formula	symmetry	system	method	remark	result
bare Ru(0001) slab	-	C atom (bonded to H, 2 C and Ru; one of 5 alike) of intact adsorbed (benzene)(1,3-cyclohexadiene)ruthenium, at a coverage of 0.99/nm²	r2SCAN+rVV10	partly dissociated, with a bond stretched by over 18%; at best metastable, as a reacted form is lower	d_C-H 1.09 Å; minimum C–C bond length 1.43 Å; longest C–C bond 1.51 Å; d_C-Ru 2.15 Å; height along the surface normal, measured from the adsorbate-free slab's topmost heavy atom 3.4 Å
Si(111):H with one H per top Si	-	etch step (*Si)SiCl3 + H(g) → *Si• + SiHCl3(g) (H• breaking the last Si-Si back bond), 1.15 nm² surface cell	HSE06-D3(BJ)//r2SCAN+rVV10 with a ωB97M-V cluster correction	not checked against measurements	energy change of reaction, separated reactants to products after desorption -0.73 eV; reaction energy from the separated reactants to the adsorbed products, before desorption -1.13 eV; energy to desorb the gaseous product 0.40 eV
reaction AlCl* → Al* + Cl* on the Al/Ir-terminated IrAl(110) surface	-	-	r2SCAN+rVV10//rev-vdW-DF2	the same calculation in rev-vdW-DF2 missed its lab check	activation energy from the adsorbed reactant 1.27 eV; energy of the activated complex relative to the reactant in the gas phase -2.66 eV
clean Si(001)-2×1	-	reaction AsH3(g) → AsH2* + H* (dissociative adsorption; AsH2 goes to the Si atom and H to the Sb atom) at the two atoms of one dimer (bare Si and bare Sb), 2.36 nm² cell	transition-state theory on rev-vdW-DF2//r2SCAN+rVV10	r2SCAN+rVV10 missed its lab check on barriers; a barrierless path may exist; a lower path may exist	log10(rate/s⁻¹) per free site from the gas at 1 Torr, 400 °C 0.7; log10(rate/s⁻¹) per free site from the gas at 1 Torr, 600 °C 1.3; log10(rate/s⁻¹) per free site from the gas at 1 Torr, 800 °C 1.7; log10(rate/s⁻¹) per free site from the gas at 1 Torr, 1000 °C 2.1
SiO2 (amorphous) on Ga2O3(001) (β phase)	-	model's 32 Ga atoms bonded to four O in the β-Ga2O3 in a stack	PBEsol on HSE06 geometries	atoms' shifts narrowly missed their lab check; one small model of the interface	mean initial-state Ga 2p binding-energy shift (relative to the mean line inside the β-Ga2O3) 0.11 eV; lowest initial-state Ga 2p binding-energy shift (relative to the mean line inside the β-Ga2O3) -0.53 eV; highest initial-state Ga 2p binding-energy shift (relative to the mean line inside the β-Ga2O3) 0.81 eV
adsorbate-free GaN(10-10)	-	etch step *GaCl + Cl2(g) → *GaCl-Cl + Cl (on 1 N) (Cl2 splitting its Cl-Cl bond; once the site has reacted with 1 Cl2), 0.99 nm² surface cell	r2SCAN+rVV10	not checked against measurements; a barrierless path may exist; a higher saddle may lie on the way; a lower path may exist; other bonds change too; the product is barely a minimum; the product isn't quite the equation's; the saddle covers only a later part of the step; the saddle covers only part of the step	reverse barrier 0.03 eV
non-crystalline In–Ga–Zn oxide with [In]:[Ga]:[Zn] = 2:1:1	-	O atom (bonded to 1 In, 1 Ga and 1 Zn at 1.90 to 2.05 Å), undefected host, quenched structure no. 3	r2SCAN with semicore states	such values missed their lab check; a learned potential made the glass	¹⁷O QCC (C_Q) 5.74 MHz
ZnInGaO4	R3m	Li on Zn's site, ordered model, charge -1, no free-carrier scattering, 1e20 defects/cm³, averaged over directions	HSE06 (partly with r2SCAN force constants) + T-matrix and Boltzmann transport	the same calculation in r2SCAN missed its lab check on dopants that give free carriers; the defect's scattering is probably a little low; the real, disordered material conducts heat much less well	κph at T = 200 K 38.2 W m⁻¹ K⁻¹; κph at T = 400 K 16.4 W m⁻¹ K⁻¹; κph at T = 600 K 10.5 W m⁻¹ K⁻¹
polar dissociation of an isolated TiF4(CO) molecule to TiF3(CO)⁺ and F⁻ by electron impact	-	-	B2GP-PLYP-D3(BJ)//ωB97X-D3(BJ)	not checked against measurements	0 K thermochemical limit for the reaction 10.27 eV
aqueous half-reaction [Cu(OH)(H2O)5]⁺ + H⁺ + e⁻ ⇌ [Cu(H2O)4]⁺ + 2 H2O	-	-	r2SCAN-D4/SMD//B3LYP-D4 with no outer waters	the same calculation in ωB97M-V/SMD missed its lab check; the method's mean absolute error on like measurements is 0.26 V	standard potential E° vs. SHE 0.50 V
wurtzite zinc(II) oxide	-	V_Zn center, charge +1, spin 3/2, about C3v symmetry, nucleus: O with 3 Zn at 1.91 Å, 3.41 Å from the atom with the most spin	r2SCAN on HSE06 geometries	in a test radical the isotropic part was over 25% off the all-electron value	¹⁷O A_iso -10.2 MHz; ¹⁷O anisotropic hfi parameter (A∥ − a)/2 -8.87 MHz
BaTiO3 (perovskite)	-	(001) film at -1% biaxial strain, space group Cm, pseudocubic axes a ≤ b, single domain at 0 K and fixed strain	r2SCAN+rVV10 with PBEsol's Born charges and ε∞	this method missed its lab check; functionals give different space groups; the cell is polar, so this may be a frozen ferroelectric's response; r2SCAN+rVV10 missed a lab check of how strain shifts anatase's soft mode	out-of-plane ΔP at 1 MV/cm (softer polarity) 2.59 μC/cm2; capacitive energy density at 1 MV/cm (E ⊥ film plane, softer bias direction) 1.31 J/cm³